compound	space group	case	functional	remark	substitution energy [eV]
MgSc2Au4Al	R-3m	Li substituting for Mg, 1 in 4	SevenNet-l3i5 (machine-learned potential)	-	0.3
Ga₄Al₂P₃As₃	Pm, monoclinic	Pb substitutional on Al (PbAl) (next to 2 As and 2 P), 1 out of 4	GGA-PBEsol	-	2.2
Ca₂Au₃Bi	P6/mmm, hexagonal	Ti substitutional on Ca (TiCa) (next to 12 Au and 2 Ca), 1 out of 12	PET-OMat-S (machine-learned potential)	-	1.8
ZrRh₅Si	P4/mmm, tetragonal	Ag substitutional on Rh (AgRh) (11-fold site), 1 out of 20	r²SCAN+rVV10	doubtful: it includes the strain energy of another functional's geometry	0.9